First-principles data

Crystal & Symmetry & Theory & Wire grid polarizer contrast ratio at 193 nm [dB] & Wire-grid polarizer transmittance at 193 nm [%] \\
\hline
pentavanadium trisilicide & I4/mcm, no. 140 & Meep, on r2SCAN & 28.0 & 28 \\
GdTeCl & Pmmn, no. 59 & Meep, on r2SCAN with the gap of HSE06 & 37.8 & 28 \\